DFT results

At the DFT-r2SCAN level, RuFe3Zn4 in P4/mmm shows a formation energy per atom of 0.08 eV per atom. At the vdW-DF3-opt2 level, Cu2ZrTe3 in P2_1/m shows a volume per atom of 25.3 A^3/atom. According to MACE-MPA-0 (machine-learned potential), V2CrIr9 in P4/mmm has a bulk modulus B0 of 345 GPa. According to TM, PtSeS in P2/m (P2/m order with 67% unlike pairs) has a calculated Eg (direct) of 0.866 eV. At the DFT (LDA) level, KAg3HfTe4 in P-43m shows a conduction-band effective mass of 0.42 m0. According to DFT-PBEsol, BaSrNH in Cm (-2% biaxial strain in the (010) plane) has an elastic strain energy of 4.118 meV per atom and an average in-plane stress (tensile positive) of -1.540 GPa. According to DFT-HSE06, BeHg2SSe2 in P3m1 has a DOS within ~0.2 eV of EF of 0.299 states/eV per atom. At the PET-OMat-S (machine-learned potential) level, Al6BP7 in R3m (remark: without LO-TO splitting) shows a highest phonon wavenumber at q = 0 (without LO–TO splitting) of 703 1/cm. At the SCAN level, LaY4ScO9 in Cm (remark: doubtful: it includes the strain energy of another functional's geometry) shows a formation energy per atom of -3.86 eV per atom. According to DFT-r2SCAN, Ti4RuFe3 in I4/mmm (-0.75% biaxial strain in the (001) plane) has an εzz (z normal to the (001) plane) of 0.385 %. At the BEEF-vdW level, AuGeSb in P2_13 shows a formation energy per atom of 0.05 eV per atom. According to MACE-MPA-0 (machine-learned potential), OsBi6O12 in R-3 has a volume per atom of 15.4 A^3/atom. At the optB88-vdW level, RuRhCo2Al4 in I4/mmm (remark: doubtful: it includes the strain energy of another functional's geometry) shows a formation energy per atom of -0.75 eV per atom. At the PET-OMAD-S (machine-learned potential) level, SrCuGe in P6_3/mmc shows a bulk modulus B0 of 55 GPa. At the DFT-r2SCAN level, SbNi2GaO6 in R3 shows a conduction-band effective mass of 0.32 m0. According to DFT-r2SCAN, Ca3Sn2GeF18 in R32 has a strong optical absorption onset E_onset at 10 μm⁻¹ of 7.332 eV, an optical reflectivity at a wavelength of 589 nm of 3.056 %, a RI at 589 nm of 1.424, an imaginary refractive index (589 nm) of 0.000, a RI at 193 nm of 1.574 and an imaginary refractive index (193 nm) of 0.000. At the DFT-HSE06 level, Rh2Sn3Pb in Fmm2 shows a DOS within ~0.2 eV of EF of 0.316 states/eV per atom, an isotropic shear modulus μ (Hill approximation) of 49.15 GPa, a Hill-averaged Young's modulus of 129.5 GPa, a Poisson's ratio νH in the Hill approximation of 0.318, an isotropic aggregate VP of 4.156 km s⁻¹ and a transverse sound velocity vt of the polycrystalline aggregate of 2.149 km s⁻¹. According to DD-PBE0, NaHCl2 in Pnnm (+4.5% uniaxial strain along [010], other dimensions held) has a calculated bandgap energy of 8.74 eV. At the DFT-r2SCAN level, Cu2SiSeS2 in Cc shows a formation energy per atom of -0.48 eV per atom. According to DFT-HSE06, Ca2Pd2GaSn3 in Cm (at 0.5 GPa) has a volume per atom of 21.9 A^3/atom. At the DFT-PBEsol level, Ge5Si10C in P3m1 shows a DOS within ~0.4 eV of EF of 0.087 states/eV per atom. According to r2SCAN+rVV10, Sr3CaO in Pm-3m has a volume per atom of 33.3 A^3/atom. According to optPBE-vdW, CaIrAu in Imma has a formation energy per atom of -0.53 eV per atom. According to DFT-HSE06, Ba4SbTe2Br in I4/mmm has an elastic constant C33 of 52.45 GPa, an elastic constant C44 of 10.95 GPa, a Poisson's ratio νH in the Hill approximation of 0.252, an isotropic aggregate VP of 3.160 km s⁻¹, a transverse sound velocity vt of the polycrystalline aggregate of 1.820 km s⁻¹ and a Debye temperature derived from elastic moduli of 171.7 K.